K2ZnGeO4 (I-4) by SevenNet-l3i5 (machine-learned potential) => wavenumber of the lowest-lying optical phonon at the Brillouin zone centre (negative if imaginary) 86.06 cm⁻¹
Ba4SbTe2Cl (I4/mmm) by DFT-PBEsol => wavenumber of the lowest-lying optical phonon at the Brillouin zone centre (negative if imaginary) 32.47 cm⁻¹